{"compound": "α-quartz silica", "space_group": "P3_221", "system": "Fe(i) defect, charge +1, spin 3/2, about C2 symmetry, nucleus: O with 2 Si at 1.61 to 1.63 Å, 2.95 Å from the atom with the most spin, mean of 2 alike", "method": "HSE06", "Fermi contact hyperfine coupling a_iso of ¹⁷O [MHz]": 1.01, "¹⁷O dipolar hyperfine coupling T (A∥ = a_iso + 2T) [MHz]": -0.44, "oxygen-17 quadrupole coupling constant (QCC) [MHz]": -5.42, "EFG asymmetry (V_xx − V_yy)/V_zz": 0.33, "Voronoi atomic spin population ρ [electrons]": 0.000, "p-projected spin magnetization within the atom's PAW sphere [electrons]": 0.001}
{"compound": "a-MgSiO3", "system": "reaction Si-O + HF → Si-F + H-O of one molecule with one Si-O bond, for cleavage of one typical Si–O bond of length 1.7 Å, Si center bound to 4 O, departing O bound to 2 Si and 1 Mg, angles at O of 110° and 111° to the bond", "method": "rev-vdW-DF2 on r2SCAN+rVV10 geometries", "remark": "not checked against measurements; a learned potential made the glass; the search is unsure in glasses with a metal", "energy of the molecular precursor state relative to the gas-phase molecule plus the empty glass [eV]": 1.37}
{"compound": "H2 on clean α-Al2O3(0001)", "system": "associative (non-dissociative) adsorption at 0.73 nm⁻²", "method": "ωB97M-V//r2SCAN+rVV10", "electronic adsorption energy ΔE_ads, exothermic negative [eV]": -0.21}
{"compound": "one bromine atom on suspended graphene containing a single carbon vacancy", "system": "where the atom lands", "method": "r2SCAN+rVV10", "remark": "within the noise", "3rd highest harmonic wavenumber of the guest with the sheet frozen [cm-1]": 88}